Computed values

Compound  Symmetry  System  Functional  Remark  Result  measured
rhombohedral MgCoO3  R-3, #148  -  r2SCAN+rVV10  -  V/N 9.2 A^3/atom  -
AgCd2FeTe4  Cm  +3% biaxial strain in the (001) plane, other dimensions held  DFT-PBE  -  DOS within ~0.2 eV of E_F 0.563 states/eV per atom; spin polarisation in the vicinity of the Fermi level -29.82 %; largest local magnetic moment (spin contribution) 3.319 μB; average of the two in-plane principal stresses (tension taken as positive) 2.161 GPa  -
orthorhombic Ni5AuZn6  Pmmm, #47  uniaxially strained by +1% along [100]  DFT-PBEsol  -  V/N 12.1 A^3/atom  -
SnSe2 (tin(IV) selenide)  -  sheet  PW91  -  harmonic mean of the directional hole effective masses 0.392 m_e  -
anti-CdCl2-type Cs2O  R-3m  -3.6% biaxial strain in the (0001) plane  HSE06@PBE  -  computed electronic band gap 2.48 eV  unstrained Cs2O (R-3m): band gap = 2.0 eV (approximate)
orthorhombic Ba2TiRuO6  Pmm2, #25  shear strain of +2.25% between the [010] and [100] directions  DFT-PBE  -  magnetic moment 0.00 μ_B/atom  -
Sc2SeTe2  -  sheet  SCAN  -  IP 5.66 eV  -
orthorhombic HfNiGe2Si2  F222, #22  -  DFT-PBEsol  -  DOS within ~0.2 eV of E_F 0.569 states/eV per atom  -
trigonal GeSi5  P3m1, #156  uniaxially strained by -2% along [0001]  DFT-PBE  -  V/N 20.6 A^3/atom  -
trigonal HfZrCrN3  P3m1, #156  -  DFT (r2SCAN)  doubtful: it includes the strain energy of another functional's geometry  ΔH_f -1.55 eV/atom  -
orthorhombic Zn3S2Se  C222, #21  uniaxially strained by -1.2% along [010]  PBE+D4  -  computed smallest direct gap 1.033 eV  -
Ca3Hg3As2P  P-6  -  PBE+SOC  doubtful: it includes the strain energy of another functional's geometry  ΔH_f -0.73 eV/atom  -
monoclinic TiVGeSi3  C2, #5  uniaxially strained by -2.4% along [100]  SevenNet-l3i5 (machine-learned potential)  -  total energy per atom referenced to zero strain 4.680 meV atom⁻¹; tension-positive uniaxial stress -4.577 GPa  -
orthorhombic ordered CsCl0.25Br0.75  Cmmm, #65  -  DFT-PBE  -  electron effective mass 0.33 m_e  -
rhombohedral ordered Hf0.5Zr0.5O2  R-3m, #166  -  vdW-DF  -  electron effective mass 0.94 m_e  -
trigonal WNb2  P-3m1, #164  +1% (0001) biaxial strain  DFT-PBE  without LO-TO splitting  maximum zone-center phonon frequency (no LO-TO splitting) 212 cm^-1  -
tetragonal Sr2CaTi2O7  I4mm, #107  -  DFT-PBE  -  V/N 12.9 A^3/atom  -
tetragonal MnFeNi6  P4/mmm, #123  -2.25% (110) biaxial strain  DFT-PBEsol  -  ε_zz (z normal to the (110) plane) 1.678 %  -
NbMoSe2Te2  P-6m2  +2% biaxial strain in the (0001) plane  r2SCAN+rVV10  -  DOS within ~0.2 eV of E_F 0.566 states/eV per atom  -
monoclinic TaMoS4  Cm, #8  (100) plane strained biaxially by +1.5%, remaining dimensions unchanged  PBE+D3(BJ)  -  avg. NN distance r_NN 2.431 Å; shortest Mo nearest-neighbour distance 2.426 Å; longest center-to-vertex distance in the Mo coordination polyhedron 2.430 Å  -
ZrSnSe4  -  sheet, in-plane ε_xx = ε_yy = -1.6%  DFT-PBEsol  -  avg. NN distance r_NN 2.675 Å; distance between the outermost atomic planes 3.252 Å; shortest Se nearest-neighbour distance 2.665 Å; longest center-to-vertex distance in the Se coordination polyhedron 2.763 Å  -
InGa3Te2Se2  P3m1  -1% biaxial strain in the (0001) plane  PBE+D3(BJ)  -  ε_zz (z normal to the (0001) plane) 0.683 %  -
MoZrN2  P63/mmc  -  MACE-MPA-0 (machine-learned potential)  -  V/N 11.1 A^3/atom  -
tetragonal TiNi4As2  P42/mnm, #136  uniaxially strained by +3% along [110]  DFT (r2SCAN)  -  DOS within ~0.4 eV of E_F 0.786 states/eV per atom  -
hexagonal GaNbC2  P63mc, #186  -1.5% (11-20) biaxial strain  DFT-PBEsol  -  V/N 13.1 A^3/atom  -
Cd5HgSe6  P-3m1  on the lattice of Cd5HgS6  DFT-PBEsol  -  computed electronic band gap 0.00 eV  -
CdPdAl2  Fm-3m  -  DFT (r2SCAN)  without LO-TO splitting  maximum zone-center phonon frequency (no LO-TO splitting) 214 cm^-1  -
orthorhombic Cd5S3SeTe  Imm2, #44  pressurized to 6 GPa  HSE06+D3(BJ)  -  computed electronic band gap 1.60 eV  -
tetragonal ordered Ta0.5Nb0.5P  P4/mmm, #123  -  DFT-PBE  -  calculated density 8.570 g/cc; avg. NN distance r_NN 2.531 Å; lattice parameter a 3.580 Å; lattice parameter c 5.078 Å; average P-site bond length (6 nearest neighbors) 2.534 Å  -
hexagonal MgAg6P4  P-6m2, #187  -  MACE-MPA-0 (machine-learned potential)  -  V/N 17.7 A^3/atom  -
tetragonal Pb2TiFeO6  P4/mmm, #123  -  DFT-PBE  -  DOS within ~0.2 eV of E_F 0.182 states/eV per atom; spin polarisation in the vicinity of the Fermi level -53.03 %; largest local magnetic moment (spin contribution) 2.696 μB  -
FeI2 (ferrous iodide)  -  sheet, in-plane ε_xx = ε_yy = +2.4%  DFT (r2SCAN)  -  vacuum work function 5.14 eV  -